Calculated properties

- RhCo [P-6m2], (11-20) surface, 8.0 Å film: revPBE magnetic moment 1.4 μB per atom